Simulation summary

MeOH adsorbed on bare anatase TiO2(001), coverage 0.78 per nm², intact
functional: r²SCAN+rVV10
remark: the real surface's reconstruction is left out; the surface is metastable, as it has a lower form; at best metastable, as a reacted form is lower in r2SCAN+rVV10
minimum O-Ti distance between adsorbate O and surface Ti: 2.14 Å
largest change in C-O bond length on adsorption: 0.025 Å
largest change in C-H bond length on adsorption: -0.006 Å
largest change in O-H bond length on adsorption: 0.005 Å

ZrSiO4 (space group I41/amd), N on O's site next to a vacancy of O, charge 0, spin 1/2, about Cs symmetry, nucleus: Zr with 7 O at 2.06 to 2.24 Å, 3.76 Å from the atom with the most spin
functional: r²SCAN on HSE06 geometries
remark: this charge is never the stable one; the isotropic part is numerically unsure by about 3 MHz; the isotropic part lacks core polarization; in a test radical the isotropic part was over 25% off the all-electron value
a_iso(⁹¹Zr): -21.6 MHz

hexagonal lanthanum sesquioxide, La-site Zr neighboring the O self-interstitial, charge +1, on the O site with 6 La at 2.73 Å, atom: Zr with 6 O at 2.08 to 2.27 Å, part of the defect
functional: HSE06 ΔSCF on r²SCAN geometries
remark: such values missed their lab check, which had only other elements
Zr 3d BE shift referenced to the zirconium-on-lanthanum defect with charge +1: -0.03 eV

titanium(IV) carbide (space group Fm-3m), interstitial I diffusion, at rest I takes a site of C and pushes that atom out, at the highest saddle for diffusion in three dimensions, I next to 4 Ti and 4 C, host Ti/C displaced off the lattice sites
functional: r2SCAN
shortest iodine-titanium distance: 2.26 Å
shortest iodine-carbon distance: 2.55 Å
off-center displacement of I from the vacancy at the nearest ideal C site: 1.36 Å
shortest I–V_Ti distance: 1.5 Å
I jump distance: 2.86 Å

the gas-phase dissociation SeCl(NHtBu) → SeCl + NHtBu
functional: CCSD(T)//ωB97X-D3(BJ)
remark: not checked against measurements
BDE(0 K): 2.58 eV

amorphous indium-zinc oxide (1:3 In:Zn), O atom (neighbours Zn at 1.87 Å (which has 3 O), Zn at 1.94 Å (4 O), Zn at 2.03 Å (4 O), Zn at 2.04 Å (4 O); 2.04 Å from the defect) at an O vacancy holding one H (charge 0; as H on metal; the missing O was bonded to 4 Zn; nearest metals Zn at 1.9 Å, Zn at 2.1 Å, Zn at 2.1 Å, Zn at 2.7 Å and Zn at 3.3 Å)
functional: LAK on r²SCAN geometries
remark: a learned potential made the glass; the structure isn't a minimum in HSE06; it may ionize in a larger cell; this form is never the stable one in HSE06
local s spin magnetization inside the PAW sphere: 0.004 electrons
l = 1 projected spin population in the atom's PAW augmentation sphere: 0.040 electrons

amorphous In-Zn oxide (In:Zn = 1:5), O atom (bonded to 4 Zn; 3.78 Å from the defect) at interstitial H (charge +1; as a hydroxyl; nearest metals Zn at 2.3 Å, Zn at 2.4 Å, In at 2.5 Å, In at 2.7 Å and Zn at 2.9 Å)
functional: r2SCAN
remark: not checked against measurements; a learned potential made the glass; without the cell's charged background, about 0.2 eV higher per unit of positive charge; with the core hole its sign may differ
initial-state O 1s core-level shift (CLS) from the mean O binding energy in the defect-free film: 0.35 eV
change in the atom's initial-state O 1s binding energy on introducing the defect: 0.03 eV

Rh_1 on Mo(211)
functional: r²SCAN+rVV10
remark: the slab's magnetism may be an artefact
nearest-neighbor Mo distance at the saddle point of the minimum-barrier hop: 2.50 Å
perpendicular height at the transition state for the most favourable hop, referenced to the clean surface's highest atom: 1.26 Å
net Bader charge at the saddle point of the lowest-energy hopping path: -0.66 e
absolute Hirshfeld spin moment of the adatom at the saddle point of the easiest hop: 0.02 μ_B

activated complex in the gas-phase protolytic reaction between SiBr3NH2 and NH3 that yields SiBr2(NH2)2 and HBr, singlet path
functional: ωB97X-D3(BJ)
unsigned imaginary frequency ν_i: 91 cm⁻¹
Hirshfeld charge of the first reactant fragment: -0.33 e

AlCp adsorbed on Al/Ru-terminated RuAl(110)
functional: rev-vdW-DF2
remark: this method missed its lab check on binding energies; an adsorbate's ring lies on the surface, and has nearly left its metal
harmonic free energy of adsorption at 10 Pa and 200 °C: -1.66 eV
harmonic free energy of adsorption at 10 Pa and 300 °C: -1.38 eV
harmonic free energy of adsorption at 10 Pa and 400 °C: -1.10 eV

hafnium(IV) silicate (space group I4_1/amd), Hf-site Sn, charge +1, spin 1/2, about C1 symmetry, nucleus: O with 1 Si at 1.60 Å and 2 Hf at 2.11 to 2.26 Å, 2.63 Å from the atom with the most spin
functional: HSE06
¹⁷O HFC principal value A_ii (lowest in magnitude): 3.36 MHz
principal component of A(¹⁷O) with the second-largest magnitude: 3.49 MHz
¹⁷O A-tensor eigenvalue of largest magnitude: -9.56 MHz
A_iso^core(¹⁷O): 3.41 MHz

c-diindium trioxide, In-site Os, on the In site with 6 O neighbours at a mean 2.18 Å, net spin 3 μB at charge +2 and 2 μB at charge +1
functional: r2SCAN
remark: the host also self-traps holes; such energies were too low in their lab check
classical (Franck-Condon) emission energy for radiative hole capture at charge +1: 0.92 eV

alpha-Al2O3 (space group R-3c), F on O's site, net spin 1 μB at charge 0 and 0 μB at charge -1
functional: HISS
remark: one charge is never the lowest (negative U); it has rearranged away from the named sites
configuration-coordinate difference ΔQ between the q = 0 and q = -1 equilibrium geometries: 5.75 amu^½ Å
ΔR_max between charge states 0 and -1: 0.92 Å

gas-phase dissociative electron attachment e⁻ + Ti(SiH3)(NMe2)3 → Ti(NMe2)3⁻ + SiH3
functional: r²SCAN-D4//ωB97X-D3(BJ)
remark: not checked against measurements; a ground state's spin is unsure
thermochemical reaction threshold ΔE(0 K): 2.45 eV

indium gallium zinc oxide (space group P2/m), Zn-site Li neighboring a Zn antisite on the Ga site, Ga and Zn ordered in rows, charge -1, spin 1/2, about C1 symmetry, nucleus: In with 6 O at 2.14 to 2.25 Å, 3.11 Å from the atom with the most spin
functional: PBEsol on HSE06 geometries
remark: the isotropic part lacks core polarization
indium-115 isotropic HFC constant: -18.8 MHz
¹¹⁵In dipolar hyperfine coupling T (A∥ = A_iso + 2T): -0.23 MHz

gas-phase abstraction channel Cu(iPr-amd) + CH3 → Cu(CH3CH(CH3)NC(CH2)NCH(CH3)CH3) + CH4, iPr-amd: N,N'-diisopropylacetamidinate
functional: ωB97M-V//ωB97X-D3(BJ)
remark: this method missed its lab check on transition metals' reaction enthalpies
reaction free energy ΔG at 300 °C and 1 bar: -29.2 kJ/mol
reaction free energy ΔG at 400 °C and 1 bar: -28.2 kJ/mol

mono-I-terminated Ge(100)-(2×1) (one I bonded to each dimer atom), etch step (*Ge)2(*GeI)GeI + HF(g) → (*Ge)2(*GeI)GeF + HI(g) (HF replacing I), 1.28 nm² cell
functional: transition-state theory on HSE06-D3(BJ)//r²SCAN+rVV10 with a ωB97M-V cluster correction
remark: r2SCAN+rVV10 missed its lab check on barriers
lg(r/s⁻¹) per free surface site at 25 °C, starting from the gas at a pressure of 1 Torr: -17.3
lg(r/s⁻¹) per free surface site at 250 °C, starting from the gas at a pressure of 1 Torr: -8.5
lg(r/s⁻¹) per free surface site at 600 °C, starting from the gas at a pressure of 1 Torr: -3.8
base-10 logarithm of the forward rate constant in s⁻¹ at 25 °C, with the adsorbed state as the initial state: -11.2
base-10 logarithm of the forward rate constant in s⁻¹ at 250 °C, with the adsorbed state as the initial state: -1.5

zinc monoselenide, Se-site As, charge -1, no free-carrier scattering, 1e20 defects/cm³
functional: HSE06 (partly with r²SCAN force constants) + T-matrix and Boltzmann transport
remark: the same calculation in r2SCAN missed its lab check on dopants that give free carriers; the defect's scattering is probably a little low; the change in the bonds probably reaches beyond the atoms calculated
suppression of the phonon thermal conductivity at 300 K: 6.0 %
added lattice thermal resistivity Δ(1/κ_L) at 300 K: 3.6 m K/kW

amorphous SiO2 with 4.1 OH per nm², band of the bend of OH bonded to Hf and Si (mixed with the Si-O stretch of OH bonded to Si; one mode per cell) at the reacting site before the step O-H* + O-Hf(OMe)3* → (O)2Hf(OMe)2* + MeOH (earlier: Hf(OMe)4 monomer binds at O-H and loses OMe as MeOH), 1.5 nm² cell
functional: rev-vdW-DF2
remark: such values missed their lab check in r2SCAN+rVV10; one small patch, and a learned potential made the glass
harmonic vibrational frequency: 916 cm⁻¹

alpha-germanium(II) selenide, Ge-site Au
functional: HSE06
remark: a charge may not be stable; a further charge may be stable
lowest stable charge state q: -3 e

Rh(CH2CHCH2)(CO)2* dissociation to Rh(CH2CHCH)(CO)2* + H* on the Al/Rh termination of RhAl(110), H-precovered at 7.9 nm⁻², 1.01 nm² cell
functional: harmonic transition-state theory on r²SCAN+rVV10//rev-vdW-DF2
remark: the same calculation in rev-vdW-DF2 missed its lab check on clean surfaces' barriers; may be too fast, as any rise to the separated fragments isn't counted
log₁₀ of the forward rate constant k_f (s⁻¹) at 200 °C: -4.4
log₁₀ of the forward rate constant k_f (s⁻¹) at 300 °C: -1.3
log₁₀ of the forward rate constant k_f (s⁻¹) at 400 °C: 0.9
log10 of the reactive sticking probability at 300 °C, assuming no blocking by the layer: 0.0

hydroxylated m-ZrO2(-111) slab with 4.5 bridge-bonded OH per nm² of surface, surface Zr atom (bonded to 6 O, and to N of the adsorbate; 1.3 Å below the adsorbate-free surface's top heavy atom) beside intact adsorbed BuNH2, coverage 0.75 per nm²
functional: HSE06 ΔSCF on r²SCAN+rVV10 geometries
remark: its lab check passed, but had no case like this; a bond of the surface opens; less sure for a transition metal in a compound
XPS chemical shift of Zr 3d5/2 from the substrate component: 0.22 eV

indium monophosphide, In-site As, net spin 0 μB at charge +2 and 1 μB at charge +1
functional: HISS + one-dimensional multiphonon theory with HSE06 coupling
remark: from an extrapolated curve; other routes probably dominate; such values missed their lab check badly, and real capture can be far faster
electron capture cross-section σ_n at 300 K via direct multiphonon emission, defect charge q = +2 before capture: 1.4e-16 cm²

amorphous gallium-zinc oxide (1:2 Ga:Zn), O atom (neighbours Ga at 1.84 Å (which has 4 O), Zn at 1.91 Å (3 O), Zn at 1.92 Å (4 O); 3.41 Å from the defect) at an O vacancy (charge +2; the missing O was bonded to 1 Ga and 3 Zn; nearest metals Zn at 2.3 Å, Zn at 2.8 Å, Zn at 3.3 Å, Zn at 3.3 Å and Zn at 3.6 Å), 1 eV broadening, energy scale calibrated to ZnO's measured peak
functional: LAK with a full core hole on r²SCAN geometries
remark: such values missed their lab check; a learned potential made the glass; includes a lasting rearrangement of the glass
oxygen K-edge XAS onset (0.25 Mb cross-section threshold): 532.15 eV
O K-edge absorption centroid position in the 528–548 eV window: 538.73 eV
X-ray absorption peak energy E_p (O K edge, 1st of 4 peaks): 534.1 eV
energy of the 2nd of 4 peaks in the O K-edge XANES: 538.2 eV
O K-edge photoabsorption peak location (no. 3 of 4): 543.6 eV
O K-edge XAS peak position (4th of 4 peaks): 546.9 eV

normal spinel magnesium aluminium oxide, Ni in an interstitial position, with the pure elements as reservoirs
functional: HSE06
remark: a lower state may be missing; a hybrid suits this metal reservoir poorly; not checked against measurements
formation energy ΔE_f with the Fermi level at the center of the bandgap: 3.92 eV
energetically most favorable charge state, Fermi level halfway between VBM and CBM: 2 e
defect formation energy ΔH_D,q (q = +3, E_F = E_V): -3.41 eV
defect formation energy ΔH_D,q (q = +2, E_F = E_V): -3.26 eV
defect formation energy ΔH_D,q (q = +1, E_F = E_V): 0.69 eV
defect formation energy ΔH_D,q (q = 0, E_F = E_V): 6.00 eV

carborundum (space group P6_3mc), wurtzite structure, in tension along [2-1-10], other stresses relaxed
functional: r2SCAN
remark: not checked against measurements
engineering strain corresponding to the ideal tensile strength: 27.5 %

BN (space group F-43m), S on N's site next to Si on B's site, in its lowest form at each charge
functional: r2SCAN
remark: the pair may not be bound; not checked against measurements
transition level ε(+2/+1) measured from the VBM: 3.57 eV
linear pressure coefficient of ε(+2/+1) − E_VBM: 1 meV/GPa
pressure coefficient of E_C − ε(+2/+1): 3 meV/GPa

Zn2SnO4 (P4122) with 6.25% Sb substitution for Zn (1.5×10²¹ cm⁻³), periodic array of neutral dopants, site beside 4 O, at the undoped r2SCAN lattice, site symmetry 2, no spin-orbit coupling
functional: r2SCAN
remark: the same calculation in HSE06 missed its lab check; the Fermi level is uncertain
Fermi level position above the VBM: 3.490 eV
energy upshift ΔE of the fundamental absorption edge: 1.478 eV

Sb_1 on Nb(110)
functional: r²SCAN+rVV10
nearest-neighbor Nb distance at the saddle point of the minimum-barrier hop: 2.74 Å
perpendicular height at the transition state for the most favourable hop, referenced to the clean surface's highest atom: 2.17 Å
net Bader charge at the saddle point of the lowest-energy hopping path: -0.72 e
absolute Hirshfeld spin moment of the adatom at the saddle point of the easiest hop: 0.00 μ_B

HfO2 (space group Pca21), N on O's site, on the O site with 3 Hf neighbours at a mean 2.10 Å, net spin 1 μB at charge +2 and 0 μB at charge +1, in a metastable form at charge +2
functional: r2SCAN
remark: from an extrapolated curve; such values missed their lab check
Franck–Condon relaxation energy in charge state +2 after a vertical transition from charge state +1: 1.18 eV
HR factor, q = +2, starting at the q = +1 geometry: 33

zinc-blende CdTe (space group F-43m), interstitial H, net spin 1 μB at charge 0 and 0 μB at charge -1
functional: HISS
remark: one charge is never the lowest (negative U); one vibration describes it poorly; such barriers missed their lab check, and real ones can be far lower
height of the crossing point above the initial-state minimum in the configuration coordinate diagram, electron capture at q = 0: 0.67 eV

diplatinum silicide (space group I4/mmm), freestanding 1.32 nm (101) film, 12 atomic layers, both faces Pt-terminated and cut 0.82 Å above the next Si layer, 300 K, current along [010]
functional: PBEsol on rescaled r²SCAN geometries
remark: not checked against measurements
ballistic electrical conductance per unit width with a rigid -0.2 eV shift of the Fermi level: 6.62 G₀/nm
ballistic electrical conductance per unit width with a rigid -0.1 eV shift of the Fermi level: 6.31 G₀/nm
ballistic electrical conductance per unit width with a rigid +0.1 eV shift of the Fermi level: 8.16 G₀/nm
ballistic electrical conductance per unit width with a rigid +0.2 eV shift of the Fermi level: 8.36 G₀/nm